Computed values

We ran PBE+D3(BJ) on InGaNAs(11-20) surface [R3m] (slab thickness = 3.7 Å) and found that its ionisation energy is 5.2 eV.
When Zn2Sc3GaO8 [R-3m] is calculated with MACE-MPA-0+D3(BJ) (machine-learned potential), the bulk modulus K is 173 GPa.
When a neutral Si interstitial in SnSi4Ge5 [I-4m2] (30-atom cell, from the pure elements) is calculated with PET-MAD-S 1.6 (machine-learned potential), the formation energy E_f is 3.9 eV.
We ran revPBE+D3(BJ) on Ba2SnS4 [P2_1/c] and found that its computed max. energy gap near EF is 1.998 eV and its computed occupied-unoccupied gap is 1.998 eV.
We ran LAK on ordered InSb0.5As0.5 [P-4m2] and found that its maximum phonon frequency at Γ (simulation cell) is 188.8 1/cm and its mixing enthalpy with respect to F-43m InAs and F-43m InSb is 28.14 meV atom⁻¹.
When the (100) surface of MgAlB4 [Immm] (6.1 Å film) is calculated with PBEsol, the density of states N(E) averaged over approximately EF ± 0.2 eV is 0.292 states/eV per atom.
When W2MoGe2Si4 [Fmm2] is calculated with PBEsol, the volume per atom is 14 Å³/atom.
When NiAgIn(11-20) surface [P3m1] (slab thickness = 8.9 Å) is calculated with MACE-MPA-0 (machine-learned potential), the surface formation energy is 0.8 J/m².
We ran AM05 on FeCoPd(1 0 0) surface [I4mm] (slab thickness = 7.0 Å) and found that its electron work function is 4.0 eV.
When α-Ta(1 1 0) surface (slab thickness = 11.7 Å) is calculated with PBEsol, the density of states N(E) averaged over approximately EF ± 0.2 eV is 1.360 states/eV per atom.
We ran SevenNet-0 (machine-learned potential) on N substituting for O (next to 1 Ti) in BaPbTi2O6 [I4mm] (1 in 18) and found that its substitutional energy is 4.4 eV.
We ran AM05 on an aluminum substitutional on nickel (Al_Ni) (4-fold site) in SrHfNi2Bi2 [R3m] (25% Al substitution) and found that its density of states N(E) averaged over approximately EF ± 0.4 eV is 0.383 states/eV per atom.
When Cd4MgZnSe2Te4 [P3m1] is calculated with PBE (remark: doubtful: it includes the strain energy of another functional's geometry), the mixing enthalpy with respect to P3m1 Cd2ZnSeTe2 and P3m1 Cd2MgSeTe2 is -17.60 meV atom⁻¹.
When Nb3CN2 [Immm] is calculated with PBE, the volume per atom is 11 Å³/atom.
We ran SCAN on Cs4PBr [R-3m] and found that its density of states N(E) averaged over approximately EF ± 0.4 eV is 0.187 states/eV per atom.
We ran PBEsol on ZrSb(0 0 1) surface [P2_13] (slab thickness = 11.2 Å) and found that its average nearest-neighbor distance ⟨dNN⟩ is 2.910 Å, its film thickness (nucleus to nucleus) is 9.863 Å and its minimum nearest-neighbour distance is 2.860 Å.